Computed values

formula; system; functional; remark; result
solid Cr(C4H7)(C5H5)(CO)2 (C4H7 has SMILES C=C([CH2-])C); molecular crystal, space group P21/c, 4 formula units per primitive cell; r2SCAN-D4//rev-vdW-DF2; "the same calculation in rev-vdW-DF2 missed its lab check on differences between like compounds; melting and decomposition are ignored; this method overstates metal-organics' vapor pressures, on average over tenfold"; "log10 vapour pressure (Pa) at 25 °C 0.4; log10 vapour pressure (Pa) at 50 °C 1.6; log10 vapour pressure (Pa) at 100 °C 3.5; log10 vapour pressure (Pa) at 150 °C 4.9; T_sub at a vapor pressure of 1 Torr 335 K"
Yb2(C5H5)4(NH2)2 in the solid state; molecular crystal, space group I222; r2SCAN+rVV10//rev-vdW-DF2; "the same calculation in rev-vdW-DF2 missed its lab check on differences between like compounds; melting and decomposition are ignored"; "log10 vapour pressure (Pa) at 25 °C -9.9; log10 vapour pressure (Pa) at 200 °C -0.2; log10 vapour pressure (Pa) at 250 °C 1.4; log10 vapour pressure (Pa) at 300 °C 2.6; T_sub at a vapor pressure of 1 Torr 552 K"
solid Fe(C10H12O)(CO)3 (C10H12O has SMILES CC(=O)C=CC1=CCCC=C1); molecular crystal, space group P21/c, 4 formula units per primitive cell; r2SCAN-D4//rev-vdW-DF2; "the same calculation in rev-vdW-DF2 missed its lab check on differences between like compounds; melting and decomposition are ignored; this method overstates metal-organics' vapor pressures, on average over tenfold"; "log10 vapour pressure (Pa) at 25 °C -1.1; log10 vapour pressure (Pa) at 75 °C 1.5; log10 vapour pressure (Pa) at 125 °C 3.5; log10 vapour pressure (Pa) at 175 °C 5.0; T_sub at a vapor pressure of 1 Torr 363 K"